Calculated properties

When outward diffusion of S at the Al-terminated RuAl(100) surface (1.4 S atoms/nm², from its most stable site up to 2.15 Å deep to that on the surface) is calculated with r2SCAN+rVV10 on rescaled rev-vdW-DF2 geometries (remark: not checked against measurements; a host atom moved far off its site; metastable, as a structure with a displaced host atom lies over 1 eV lower; the saddle leads to a state with a displaced host atom), the overall classical barrier height (ZPE excluded) is 1.06 eV. We ran PBE0-D3(BJ)//ωB97X-D3(BJ) on the formation of the SiOCl⁺/Cl⁻ ion pair in electron collisions with free SiOCl2 molecules (remark: not checked against measurements) and found that its thermodynamic threshold energy at 0 K is 10.16 eV. When SiMe3Cl adsorbed on bare wurtzite ZnO(10-10) (coverage 0.75 per nm², intact) is calculated with ωB97M-V//r2SCAN+rVV10 (remark: not checked against measurements; at best metastable, as a reacted form is lower in r2SCAN+rVV10), the adsorption energy (negative if bound) is -0.93 eV. When a single Bi adatom on monolayer MoS2 is calculated with r2SCAN+rVV10, the nearest S neighbor distance at the minimum-energy binding site is 3.43 Å, the height above the topmost atom of the clean surface at the most stable adsorption site is 2.90 Å, the Bader charge in the ground-state adsorption site is 0.17 e and the absolute Hirshfeld spin moment of the adatom at its most stable site is 2.53 μB.